{"compound": "reaction cyclo[CCHCHCHCH]* → CHCHCHCHC* on Al/Cu-terminated θ-CuAl2(101)", "method": "harmonic transition-state theory on r²SCAN+rVV10//rev-vdW-DF2", "remark": "the same calculation in rev-vdW-DF2 missed its lab check on barriers", "log10(kf/s⁻¹) at 200 °C": -2.2, "log10(kf/s⁻¹) at 300 °C": 0.5, "log10(kf/s⁻¹) at 400 °C": 2.4, "log10 of the reverse rate constant in s⁻¹ at 300 °C": 5.6}
{"compound": "Mo(NH3)(PF3)* dissociation to Mo(NH3)* + PF3* on β-Mo2N(001) (Mo/N termination)", "method": "harmonic transition-state theory on r²SCAN+rVV10//rev-vdW-DF2", "remark": "the same calculation in rev-vdW-DF2 missed its lab check on barriers; only an estimate, as no saddle converged", "log10(kf/s⁻¹) at 200 °C": 12.1, "log10(kf/s⁻¹) at 300 °C": 12.1, "log10(kf/s⁻¹) at 400 °C": 12.1, "log10 of the site-normalized backward rate constant in s⁻¹ at unit coverages, 300 °C": 10.4}
{"compound": "reaction Ta(NH3)Cp(CO)2* → TaCp(CO)2* + NH3* on N-terminated ε-TaN(10-11)", "method": "harmonic transition-state theory on rev-vdW-DF2", "remark": "this method missed its lab check on barriers; a bond is so stretched that an adsorbate may be little more than its pieces; a pose with a barely broken bond is lower; further bonds break past the saddle", "log10(kf/s⁻¹) at 200 °C": 8.4, "log10(kf/s⁻¹) at 300 °C": 9.3, "log10(kf/s⁻¹) at 400 °C": 9.9}
{"compound": "reaction Ru(EtCp)2* → Ru(EtCp)* + (EtCp)* on Al-terminated RuAl(100) precovered with 14.9 Al per nm²", "system": "simulation cell of 1.61 nm² in the surface plane", "method": "harmonic transition-state theory on optB88-vdW//rev-vdW-DF2", "remark": "the same calculation in rev-vdW-DF2 missed its lab check on clean surfaces' barriers; the barrier may be too high, as the path starts above the reactants' lowest state; the layer is metastable; the path may rise further; only an estimate, as no saddle converged; may be too fast, as any rise to the separated fragments isn't counted", "log10(kf/s⁻¹) at 200 °C": -15.2, "log10(kf/s⁻¹) at 300 °C": -10.2, "log10(kf/s⁻¹) at 400 °C": -6.7, "log10 of the reaction probability per gas-surface collision at 300 °C": -18.1}
{"compound": "MoO2Cl* → MoOCl* + O* step on Mo3Si(110) with Si termination and 8.9 O per nm² preadsorbed", "system": "simulation cell of 1.35 nm² in the surface plane", "method": "harmonic transition-state theory on RPBE//rev-vdW-DF2", "remark": "the surface itself rearranges; the layer rearranges into a higher form than its reference, and a lower one may exist; the layer has a lower arrangement that the search missed; the barrier may be far too high, as the path may not begin at the reactant's lowest pose", "log10(kf/s⁻¹) at 200 °C": 6.5, "log10(kf/s⁻¹) at 300 °C": 7.6, "log10(kf/s⁻¹) at 400 °C": 8.4}
{"compound": "the reaction CH2C(O)CHCC* → CH2CCHCC* + O* on Al-terminated NiAl(100)", "method": "harmonic transition-state theory on RPBE//rev-vdW-DF2", "remark": "no saddle was found on the path", "log10(kf/s⁻¹) at 200 °C": 6.2, "log10(kf/s⁻¹) at 300 °C": 7.5, "log10(kf/s⁻¹) at 400 °C": 8.5, "log10 of the site-normalized backward rate constant in s⁻¹ at unit coverages, 300 °C": 4.6}
{"compound": "the reaction AlCl3* → AlCl2* + Cl* on Al/Co-terminated CoAl(110) precovered with 6.6 CO per nm²", "system": "0.91 nm² cell", "method": "harmonic transition-state theory on optB88-vdW//rev-vdW-DF2", "remark": "the same calculation in rev-vdW-DF2 missed its lab check on clean surfaces' barriers; the layer rearranges into a higher form than its reference, and a lower one may exist; the saddle has no imaginary mode on a rigid slab; may be too fast, as any rise to the separated fragments isn't counted", "log10(kf/s⁻¹) at 200 °C": 0.3, "log10(kf/s⁻¹) at 300 °C": 2.5, "log10(kf/s⁻¹) at 400 °C": 4.0}
{"compound": "Ni(CO)4* → Ni(CO)3* + CO* on Ni-precovered, Si-terminated NiSi2(111) (15.6 Ni/nm²)", "system": "simulation cell of 1.15 nm² in the surface plane", "method": "harmonic transition-state theory on r²SCAN+rVV10//rev-vdW-DF2", "remark": "the same calculation in rev-vdW-DF2 missed its lab check on clean surfaces' barriers; an adsorbed state may be short-lived; it may split as it lands; the saddle is mainly another motion than the bond's breaking", "log10(kf/s⁻¹) at 200 °C": 11.5, "log10(kf/s⁻¹) at 300 °C": 11.6, "log10(kf/s⁻¹) at 400 °C": 11.8}
{"compound": "reaction Rh(acac)(cod)* → Rh(CH3C(O)CHC(CH2)O)(cod)* + H* on Rh(111) precovered with 5.7 CO per nm²", "system": "1.57 nm² cell, acac: acetylacetonate, cod: 1,5-cyclooctadiene", "method": "harmonic transition-state theory on optB88-vdW//rev-vdW-DF2", "remark": "the same calculation in rev-vdW-DF2 missed its lab check on clean surfaces' barriers; may be too fast, as any rise to the separated fragments isn't counted", "log10(kf/s⁻¹) at 200 °C": 8.0, "log10(kf/s⁻¹) at 300 °C": 8.9, "log10(kf/s⁻¹) at 400 °C": 9.5}
{"compound": "surface reaction MoH2* + H* → MoH* + H2* on the Si-terminated Mo5Si3(110) surface", "method": "harmonic transition-state theory on RPBE//rev-vdW-DF2", "remark": "a much lower path may exist", "log10 of the forward rate constant in s⁻¹ at 200 °C, per site at unit coverages": -8.0, "log10 of the forward rate constant in s⁻¹ at 300 °C, per site at unit coverages": -4.4, "log10 of the forward rate constant in s⁻¹ at 400 °C, per site at unit coverages": -1.8, "log10 of the site-normalized backward rate constant in s⁻¹ at unit coverages, 300 °C": -1.0}
{"compound": "the reaction PtCl2(CO)2* + Si* → PtCl(CO)2* + SiCl* on Si-terminated PtSi(011) (axes b < a < c) precovered with 15.8 Si per nm²", "system": "1.58 nm² cell", "method": "harmonic transition-state theory on optB88-vdW//rev-vdW-DF2", "remark": "the same calculation in rev-vdW-DF2 missed its lab check on clean surfaces' barriers; the surface itself rearranges; an adsorbed state may be short-lived; the search may have missed a lower arrangement of the layer; a lower path, on which other bonds change too, may exist; the barrier may be too low, as DFT didn't follow the whole path; DFT didn't follow the whole path; may be too fast, as any rise to the separated fragments isn't counted; further bonds break past the saddle", "log10 of the forward rate constant in s⁻¹ at 200 °C, per site at unit coverages": 2.4, "log10 of the forward rate constant in s⁻¹ at 300 °C, per site at unit coverages": 4.3, "log10 of the forward rate constant in s⁻¹ at 400 °C, per site at unit coverages": 5.6}
{"compound": "O-transfer step from adsorbed CCHCH2O to the Pt(111) surface, CCHCH2O* → CH2CHC* + O*", "method": "harmonic transition-state theory on RPBE//rev-vdW-DF2", "log10(kf/s⁻¹) at 200 °C": 1.2, "log10(kf/s⁻¹) at 300 °C": 3.3, "log10(kf/s⁻¹) at 400 °C": 4.8, "log10 of the site-normalized backward rate constant in s⁻¹ at unit coverages, 300 °C": 3.8}
{"compound": "decomposition of surface-bound N2O to surface-bound N2 and O on Mo(110) with 10.7 coadsorbed CO per nm²", "system": "simulation cell of 1.12 nm² in the surface plane", "method": "harmonic transition-state theory on r²SCAN+rVV10//rev-vdW-DF2", "remark": "the same calculation in rev-vdW-DF2 missed its lab check on clean surfaces' barriers; an adsorbed state may be short-lived; the layer rearranges into a higher form than its reference, and a lower one may exist", "log10(kf/s⁻¹) at 200 °C": 11.2, "log10(kf/s⁻¹) at 300 °C": 11.5, "log10(kf/s⁻¹) at 400 °C": 11.8}
{"compound": "surface reaction CH2C(C)CH* → CH2CC* + CH* on η2 CuAl(001) (Al/Cu termination, b < c < a setting)", "method": "harmonic transition-state theory on optB88-vdW//rev-vdW-DF2", "remark": "the same calculation in rev-vdW-DF2 missed its lab check on barriers", "log10(kf/s⁻¹) at 200 °C": -1.6, "log10(kf/s⁻¹) at 300 °C": 1.0, "log10(kf/s⁻¹) at 400 °C": 2.8, "log10 of the site-normalized backward rate constant in s⁻¹ at unit coverages, 300 °C": -0.9}
{"compound": "reaction Ni(CH2CHCH2)(Cp)* → Ni(CH2CHCH2)* + (Cp)* on Ni/Si-terminated NiSi(111) precovered with 7.8 Ni per nm²", "system": "simulation cell of 1.16 nm² in the surface plane", "method": "harmonic transition-state theory on optB88-vdW//rev-vdW-DF2", "remark": "the same calculation in rev-vdW-DF2 missed its lab check on clean surfaces' barriers; an adsorbed state may be short-lived; only an estimate, as no saddle converged; may be too fast, as any rise to the separated fragments isn't counted", "log10(kf/s⁻¹) at 200 °C": 12.2, "log10(kf/s⁻¹) at 300 °C": 12.3, "log10(kf/s⁻¹) at 400 °C": 12.4}
{"compound": "reaction Ru(acac)2(CO)2* → Ru(acac)2(CO)* + CO* on Ru(10-15) precovered with 5.9 NH per nm²", "system": "1.69 nm² cell, acac: acetylacetonate", "method": "harmonic transition-state theory on rev-vdW-DF2", "remark": "this method missed its lab check on clean surfaces' barriers; the layer rearranges into a higher form than its reference, and a lower one may exist; the search may have missed a lower arrangement of the layer; the barrier may be far too high, as the top wasn't joined to the reactant; no saddle, as the path falls straight to the products; may be too fast, as any rise to the separated fragments isn't counted", "log10(kf/s⁻¹) at 200 °C": 7.6, "log10(kf/s⁻¹) at 300 °C": 8.2, "log10(kf/s⁻¹) at 400 °C": 8.7, "common logarithm of the reaction probability per surface collision from the gas phase at 300 °C, layer blocking not included": 0.0}
{"compound": "the reaction NiCp(NO)* → Ni(cyclo[CCHCHCHCH])(NO)* + H* on Ni-terminated δ-Ni2Si(100) (axes b < a < c) precovered with 7.6 H per nm²", "system": "1.05 nm² cell", "method": "harmonic transition-state theory on rev-vdW-DF2", "remark": "this method missed its lab check on clean surfaces' barriers; the layer rearranges into a higher form than its reference, and a lower one may exist; the barrier may be too high, as the path starts above the reactants' lowest state; may be too fast, as any rise to the separated fragments isn't counted", "log10(kf/s⁻¹) at 200 °C": -3.2, "log10(kf/s⁻¹) at 300 °C": -0.2, "log10(kf/s⁻¹) at 400 °C": 1.9}
{"compound": "Si3H8* → SiH3SiHSiH3* + H* on Si-terminated C54-TiSi2(111) with preadsorbed CH3 at 10.3 nm⁻²", "system": "simulation cell of 1.36 nm² in the surface plane", "method": "harmonic transition-state theory on rev-vdW-DF2", "remark": "this method missed its lab check on clean surfaces' barriers; the surface itself rearranges; it may split as it lands; the layer has a lower arrangement that the search missed; the layer rearranges into a lower form than its reference; may include a further rebuilding of the surface; the barrier may be too low, as DFT didn't follow the whole path", "log10(kf/s⁻¹) at 200 °C": -5.1, "log10(kf/s⁻¹) at 300 °C": -2.2, "log10(kf/s⁻¹) at 400 °C": -0.1}
{"compound": "reaction Zr(CH3O)(MeCp)(CH3)* → Zr(CH3O)(MeCp)* + CH3* on Si-terminated ZrSi2(021) (axes c < a < b)", "method": "harmonic transition-state theory on optB88-vdW//rev-vdW-DF2", "remark": "the same calculation in rev-vdW-DF2 missed its lab check on barriers; DFT didn't follow the whole path", "log10(kf/s⁻¹) at 200 °C": 8.4, "log10(kf/s⁻¹) at 300 °C": 9.1, "log10(kf/s⁻¹) at 400 °C": 9.6, "log10 of the site-normalized backward rate constant in s⁻¹ at unit coverages, 300 °C": 0.5}
{"compound": "the reaction OC(O)CFO* → CFC(O)O* + O* on Ir(100)", "method": "harmonic transition-state theory on RPBE//rev-vdW-DF2", "log10(kf/s⁻¹) at 200 °C": -0.8, "log10(kf/s⁻¹) at 300 °C": 1.4, "log10(kf/s⁻¹) at 400 °C": 3.0, "log10 of the site-normalized backward rate constant in s⁻¹ at unit coverages, 300 °C": 3.0}
{"compound": "reaction Si3H8* → SiH3SiH2* + SiH3* on Si-terminated MnP-type RhSi(011) (axes b < a < c) precovered with 10.1 F per nm²", "system": "simulation cell of 1.58 nm² in the surface plane", "method": "harmonic transition-state theory on rev-vdW-DF2", "remark": "this method missed its lab check on clean surfaces' barriers; the surface itself rearranges; the layer rearranges into a lower form than its reference; the layer has a lower arrangement that the search missed; counts from the reactant's rearranged layer; the top may be too high, as its layer is in a higher form than the reactant's; may include a further rebuilding of the surface; only an estimate, as no saddle converged", "log10(kf/s⁻¹) at 200 °C": -0.5, "log10(kf/s⁻¹) at 300 °C": 2.0, "log10(kf/s⁻¹) at 400 °C": 3.7}
{"compound": "reaction Hf(N(CH3)2)3(Cp)* + H* → Hf(N(CH3)2)2(Cp)* + HN(CH3)2* on Si-terminated HfSi(210) (axes b < c < a)", "method": "harmonic transition-state theory on RPBE//rev-vdW-DF2", "remark": "only an estimate, as no saddle converged", "log10 of the forward rate constant in s⁻¹ at 200 °C, per site at unit coverages": -7.4, "log10 of the forward rate constant in s⁻¹ at 300 °C, per site at unit coverages": -4.0, "log10 of the forward rate constant in s⁻¹ at 400 °C, per site at unit coverages": -1.7, "log10 of the site-normalized backward rate constant in s⁻¹ at unit coverages, 300 °C": -15.6}
{"compound": "Al(N(CH3)2)2I* → Al(N(CH3)2)2* + I* step on Al-terminated ZrAl3(110) in the D0₂₃ (tI16) structure", "method": "harmonic transition-state theory on optB88-vdW//rev-vdW-DF2", "remark": "the same calculation in rev-vdW-DF2 missed its lab check on barriers", "log10(kf/s⁻¹) at 200 °C": 8.9, "log10(kf/s⁻¹) at 300 °C": 9.6, "log10(kf/s⁻¹) at 400 °C": 10.0, "log10 of the site-normalized backward rate constant in s⁻¹ at unit coverages, 300 °C": 8.1, "log10 of the reaction probability per gas-surface collision at 300 °C": 0.0}
{"compound": "dissociation of adsorbed RhCl3 into adsorbed RhCl2 and Cl on Al/Rh-terminated RhAl(110) at a preadsorbed Rh coverage of 15.8 nm⁻²", "system": "simulation cell of 1.01 nm² in the surface plane", "method": "harmonic transition-state theory on optB88-vdW//rev-vdW-DF2", "remark": "the same calculation in rev-vdW-DF2 missed its lab check on clean surfaces' barriers; the surface itself rearranges; it may split as it lands; may be too fast, as any rise to the separated fragments isn't counted", "log10(kf/s⁻¹) at 200 °C": 10.9, "log10(kf/s⁻¹) at 300 °C": 11.2, "log10(kf/s⁻¹) at 400 °C": 11.5}